DFT results

DFT (LDA) predicts that Sn2Ge2SeSTe2 in Pm (-3% biaxial strain in the (001) plane) (remark: doubtful) has an energy relative to the unstrained cell of 11.92 meV/atom. DFT (LDA) gives a sheet of BO2N (+0.5% uniaxial strain in its plane, at right angles to a shortest lattice vector) an energy relative to the unstrained cell of 0.126 meV/atom and a uniaxial stress, positive in tension of 0.729 N/m.